Calculated properties

r²SCAN ΔSCF on r²SCAN+rVV10 geometries gives a Cl atom (bonded to Hf of the surface) of reacted SiMeCl3 (split into CH3Cl2Si (on O) and Cl (on Hf)) on OH-terminated amorphous HfO$_2$ (6.7 OH nm⁻²) (0.84 nm⁻² coverage) (remark: its lab check passed, but had no case like this; one small patch, and a learned potential made the glass; other products may be lower) a Cl 2p3/2 BE (vs. E$_{vac}$ of the adsorbate-free surface, one-point calibration to experiment) of 202.13 eV.

RPBE ΔSCF on r²SCAN+rVV10 geometries gives a Cl atom (in Cl3W; bonded to W, and to 2 W of the surface) of the adsorbed product of the step WCl4* → WCl3* + Cl* (earlier: WCl5 dissociates at its bond to Cl) on bare W(110) surface (0.88 nm⁻² coverage) (remark: its lab check passed, but had no case like this; the product may have lower forms) a Cl 2p3/2 binding energy (referenced to the Fermi level, calibrated to one measured line) of 199.53 eV.

PBEsol ΔSCF on r²SCAN+rVV10 geometries predicts that a Cl atom (in Cl4Si2; bonded to Si; one of 2 alike) of reacted Si2Cl6 (split into Cl4Si2 (on Al and N) and 2 × Cl (on Al)) on clean (10$\bar{1}$0) surface of AlN (1.08 nm⁻² coverage) (remark: its lab check passed, but had no case like this; other products may be lower) has a Cl 2p3/2 BE (vs. E$_{vac}$ of the adsorbate-free surface, one-point calibration to experiment) of 205.01 eV.